| compound | case | theory | remark | Arrhenius activation energy of molecular desorption (250 °C) [eV] | log10 of the rate constant of molecular desorption in s⁻¹ (150 °C) | log10 of the rate constant of molecular desorption in s⁻¹ (250 °C) |
|---|---|---|---|---|---|---|
| α-cristobalite SiO2(101) with 4.9 Si-H per nm² | MoOCl4 adsorbed, 1.63 nm² cell | transition-state theory on ωB97M-V//r²SCAN+rVV10 | not checked against measurements | 0.44 | 11.5 | 12.5 |